Simulation summary

## C15 HfV2 [Fd-3m], neutral antisite vanadium on the hafnium sublattice, 24-atom cell, V-rich
MACE-MPA-0 (machine-learned potential) results
formation enthalpy: 0.26 eV

## trigonal Ge5Si3 [P3m1], neutral germanium vacancy (site 1 of 5), 32-atom cell, Si-rich
r2SCAN results
formation enthalpy: 2.85 eV